Computed values

PET-OMat-S (machine-learned potential) run on Be2Ge2P3Sb (#5) finished: lowest Γ-point phonon frequency excluding acoustic modes (imaginary reported as negative) = 111.0 cm^-1
GGA-PBEsol run on Zn5MgSe6 (#156) (remark: without LO-TO splitting) finished: highest Γ-point phonon frequency = 324 cm^-1